{"formula": "free-standing TiO2 in the rutile structure (P42/mnm, (110) slab, thickness = 4 cation layers)", "case": "2×1 supercell, 2 H2O adsorbed on each surface per 38 Å² cell", "xc": "r²SCAN+rVV10", "remark": "not checked against measurements", "diagonal component of the surface stress tensor along the 5.90 Å cell edge (tension positive) [N/m]": 1.07, "surface stress τ transverse to the 5.90 Å unit-cell edge (τ > 0 tensile) [N/m]": 1.73, "magnitude of the shear component of the surface stress along the 5.90 Å axis [N/m]": 0.08}